At the RPBE level, the Σ17 [001](530) STGB of an fcc silver bicrystal (remark: not checked against measurements) shows a work of separation (W_sep) of 0.96 J/m2.
According to PBEsol at r2SCAN's lattice, F on O's site next to N on O's site in HfO2 (space group Pca21) (charge +2, at a 3-fold site of O, C1 symmetry) has a d(N–O) at the defect of 1.537 Å and an average distance between the defect F atom and 2 neighboring Hf atoms of 2.197 Å.
At the r2SCAN+rVV10 level, 1T-ZrS2 monolayer, free-standing, with one top-side S point vacancy and one Pt atom (binding site reached from above, in-plane periodic sheet, 47 atoms per cell excluding the adatom) shows an energy of the highest occupied state referenced to the atom-side vacuum level of -6.76 eV and an absolute LUMO level on the vacuum scale, atom side of -5.11 eV.
According to r2SCAN+rVV10//rev-vdW-DF2, OH adlayer on Al-terminated Al3Ta(110) (slab cell with a surface area of 1.4 nm²) (remark: not checked against measurements; the surface itself rearranges; lies above a mixture of thinner and denser layers in rev-vdW-DF2) has an E_f per adsorbate at 6.5 nm⁻² (average, referenced to H2O(g) and H2(g)) of -1.52 eV, an E_f per adsorbate at 8.6 nm⁻² (average, referenced to H2O(g) and H2(g)) of -1.49 eV, an E_f per adsorbate at 10.8 nm⁻² (average, referenced to H2O(g) and H2(g)) of -1.51 eV and an E_f per adsorbate at 15.1 nm⁻² (average, referenced to H2O(g) and H2(g)) of -1.36 eV.
At the r2SCAN level, an O atom (bonded to 2 In and 1 Ga; to 2 In and 2 Ga without the defect; 2.42 Å from the defect) at an O vacancy (charge +2; the missing O was bonded to 1 In and 2 Ga; nearest metals In at 2.2 Å, Ga at 2.2 Å, Ga at 2.3 Å, In at 3.4 Å and Zn at 3.4 Å) in a-InGaZnO (In:Ga:Zn = 2:3:1) (remark: not checked against measurements; a learned potential made the glass; without the cell's charged background, about 0.2 eV higher per unit of positive charge; with the core hole its sign may differ) shows an O 1s XPS binding energy shift (initial-state approximation) referenced to the mean of all O sites in the defect-free film of -0.35 eV and an initial-state ΔBE(O 1s) vs. the same atom without the defect of -0.25 eV.
According to PBEsol ΔSCF on r2SCAN+rVV10 geometries, a surface N atom (bonded to 2 H and Si, and to Hf of the adsorbate; level with the adsorbate-free surface's top heavy atom; one of 2 alike) beside intact adsorbed HfCl4 on Si(100)-(2×1) with one NH2 and one H coadsorbed on each dimer in a non-alternating arrangement along the row (adsorption density 0.85 nm⁻²) (remark: its lab check passed, but had no case like this) has a N 1s binding energy (referenced to the vacuum level of the adsorbate-free surface, calibrated to one measured line) of 403.03 eV.
According to transition-state theory on r2SCAN+rVV10, the reaction O-H* + MoCl5 → O-MoCl4* + HCl at a full inhibitor layer of benzotriazole (bound by benzotriazole + OH* → C6H4N3* + H2O; 3.6 per nm²), less one molecule per cell, on amorphous Al2O3 with 7.2 OH per nm² (1.11 nm² cell, gas at 10 Pa) (remark: not checked against measurements; from a constrained structure, not a true saddle; one patch of a glass that a learned potential made; the slab has a lower form; the true top may be higher; with estimated vibrations) has an activation energy for reaction out of the adsorbed state from the Arrhenius equation at 400 °C of 1.15 eV, a log₁₀ of the Arrhenius prefactor for the surface reaction starting from the adsorbed state, in s⁻¹, at 400 °C of 12.6, a log10[k(400 °C)/s⁻¹] for the adsorbed precursor state reacting of 3.9 and a log10 γ (γ = reaction probability per collision) at 400 °C of -3.6.
At the transition-state theory on r2SCAN+rVV10 level, the reaction Mo(CO)6 → Mo(CO)5* + CO* on bare cubic TaN(100), distorted (1.54 nm² cell, gas at 10 Pa) (remark: this method missed its lab check on sticking probabilities; a structure isn't fully relaxed; the ideal slab's distortion is peculiar to this cell; the product can fall back, so it assumes a further step that takes 1 s; the saddle may be that of another motion) shows a log10(r_net / s⁻¹) per site at 150 °C, competing reactions neglected of -4.5, a log10(r_net / s⁻¹) per site at 250 °C, competing reactions neglected of -3.4, a log10(r_net / s⁻¹) per site at 350 °C, competing reactions neglected of -2.7 and a log10(r_net / s⁻¹) per site at 450 °C, competing reactions neglected of -2.2.